{"compound": "shorted FeCAP made of (001)-oriented Pca21 Hf0.5Zr0.5O2 and (0001)-oriented, boron-terminated ZrB2 electrodes", "system": "8 cation planes thick, ordered alloy, AlB2-type ZrB2 strained to fit the film, abrupt single-domain model, polarization counted from cubic fluorite", "method": "r2SCAN+rVV10", "remark": "not checked against measurements", "out-of-plane polarization in the film's middle as a share of the bulk's [%]": 115}